We ran HSE on ordered ZnS0.4Te0.6 [I-4m2, No. 119] and found that its lattice constant a is 4.163 Å, its lattice constant c is 28.98 Å, its density is 5.117 g/cm³, its mean distance to the nearest neighbour is 2.518 Å and its shortest distance between two atoms is 2.409 Å. When neutral Li_{i} in ordered InP0.625Sb0.375 [Cm, No. 8] (supercell size: 32 atoms, reference: pure elements) is calculated with MS1 (remark: doubtful: it includes the strain energy of another functional's geometry), the formation energy is -0.14 eV. When VMoS3Se [Cm, No. 8] is calculated with HSE06+D3(BJ), the net magnetic moment is 0.17 μB per atom. When ordered Mg0.25Zn0.75O(100) surface [I4/mmm, No. 139] (6.4 Å slab) is calculated with MACE-MPA-0 (machine-learned potential), the surface energy is 0.72 J/m². When YScGe2 [Pmc2_1, No. 26] is calculated with r²SCAN, the lattice constant a is 3.849 Å, the lattice constant b is 5.618 Å, the lattice constant c is 7.753 Å, the density is 5.529 g/cm³, the mean distance to the nearest neighbour is 2.739 Å and the shortest distance between two atoms is 2.609 Å. We ran r2SCAN+SOC on Nb_{Ta} in TaWN [P4/nmm, No. 129] (on 1 of 8 sublattice sites) and found that its density of states within about 0.4 eV of the Fermi level is 0.252 states/eV per atom. We ran CHGNet 0.3.0 (machine-learned potential) on Ba3Ti3PO8 [P1, No. 1] (two widely spaced dopants) and found that its interaction energy of the pair (negative for attraction) is -1.443 eV. We ran GLLB-SC on Bi2S2Te [R3m] and found that its computed band gap is 1.51 eV. When Mg2Cd3Hg3Se2Te6 [P1, No. 1] is calculated with PET-MAD-S 1.6+D3(BJ) (machine-learned potential), the volume is 32.8 Å³ per atom. When La2Pd6Al(10-10) surface [P-3m1, No. 164] (14.9 Å slab) is calculated with HSE (remark: doubtful: it includes the strain energy of another functional's geometry), the surface energy is 1.29 J/m². When C_{Se} in 2H-TaSe2 (on 1 of 16 sublattice sites) is calculated with r²SCAN (remark: doubtful: it includes the strain energy of another functional's geometry), the substitution energy is 2.24 eV. We ran r²SCAN on Ba2Au6Ge3 [P31m, No. 157] and found that its lattice constant a is 7.965 Å and its lattice constant c is 4.656 Å. When Ba2Ir2SnSi [P4mm, No. 99] is calculated with HSE12s, the density of states within about 0.4 eV of the Fermi level is 0.496 states/eV per atom. We ran HSE on neutral Vac_{Fe} in Ta6VFe [I4/mmm, No. 139] (32-site supercell) and found that its density of states within about 0.4 eV of the Fermi level is 0.842 states/eV per atom. We ran HSE on neutral As_{i} in Sr2Cu4GeAs3 [P-4m2, No. 115] (30-site supercell) and found that its density of states within about 0.4 eV of the Fermi level is 0.264 states/eV per atom. When the (010) surface of Au4CuGa2 [Pbam] (12.0 Å film) is calculated with r²SCAN, the work function is 4.70 eV. When S_{Se} in Pd5InSe [P4/mmm, No. 123] (on 1 of 4 sublattice sites) is calculated with GGA-PBEsol, the substitution energy is -0.12 eV. We ran GGA-PBEsol on AgInTe2(11-20) surface [P3m1, No. 156] (9.1 Å slab) and found that its electron affinity is 4.28 eV. We ran EAM (force field) on FePt2(101) surface [I4/mmm, No. 139] (13.2 Å slab) and found that its surface energy is 2.93 J/m². When the (010) surface of TiCu2 [Cmcm] (9.0 Å film) is calculated with DFT-LDA, the work function is 4.77 eV. When Hf_{Ca} (site 1 of 3) in Ca6Si2O [P2_1/c, No. 14] (on 1 of 24 sublattice sites) is calculated with r²SCAN, the computed gap between filled and empty levels is 0.048 eV. When a slab model of the (001) surface of LaAuIn (thickness ≈ 12 Å, indices referred to the ordered cell) is calculated with r²SCAN, the work function is 2.92 eV. We ran DFT-LDA on Cs2KRhCl6 [Fm-3m, No. 225] and found that its volume is 27.1 Å³ per atom. We ran r²SCAN on AlZn2SbO6 [R3, No. 146] and found that its formation energy is -2.02 eV per atom.